{"compound": "substitutional nitrogen impurity (N_O) in amorphous InGaZnO4 prepared by melt quenching at 3 K/ps", "system": "parent site O, CN = 4: Zn (1.98 Å), In (2.15, 2.17, 2.19 Å)", "method": "HSE06 (relaxed in HSE06)", "remark": "a learned potential made the glass; not checked against measurements, and a related check on crystals missed; one site in one model", "effective correlation energy U [eV]": 0.00}
{"compound": "amorphous SiO2 with 4.1 OH/nm²", "system": "reaction C4H12NOSi* + H* → C4H13NOSi at a full inhibitor layer of bis(dimethylamino)dimethylsilane (bound by SiMe2(NMe2)2 + H* → SiC4H12N* + C2H7N; 2.1 per nm²), cell footprint 1.45 nm²", "method": "transition-state theory on ωB97M-V//r2SCAN+rVV10", "remark": "r2SCAN+rVV10 missed its lab check on layers' densities and losses; one patch of a glass that a learned potential made; the adsorbed product is no minimum; the slab has a lower form", "−kB d ln k_des/d(1/T) of the gaseous product at 250 °C [eV]": 0.60, "250 °C desorption rate constant of the gaseous product, as log10(k/s⁻¹)": 12.1}